{"formula": "Ti4NbN4", "sg": "#87", "xc": "r2SCAN", "V/N [Å³ per atom]": 10.7}
{"formula": "Cs2Zn3S4", "sg": "Ibam", "xc": "HSE06", "V/N [Å³ per atom]": 26.2}
{"formula": "LuAg16Ga7Al8Se32", "sg": "#82", "xc": "HSEsol", "V/N [Å³ per atom]": 24.4}
{"formula": "ethanedinitrile", "sg": "#61", "xc": "r2SCAN+rVV10", "V/N [Å³ per atom]": 15.9}